{"formula": "thermally driven ALD of molybdenum on Mo(110) with [Mo(η5-C5H5)(CO)2(NO)] in the first half-cycle and O3 in the second", "case": "doses: 10 Pa for 2 s then 100 Pa for 10 s, with 5 s purges", "xc": "a mean-field microkinetic model on r²SCAN+rVV10//rev-vdW-DF2 (worse than guessing on published processes)", "remark": "this model missed its lab check; the model has no sink for the precursor's carbon, so any that stays limits growth; saturation is unsure, as dense layers rebuild the surface; no growth of Mo, with solid MoO2 favoured; that may be false, as this functional puts deposition too far uphill", "net Mo atom uptake per ALD cycle at 100 °C [atoms/nm²]": 0.00, "net Mo atom uptake per ALD cycle at 200 °C [atoms/nm²]": 0.00}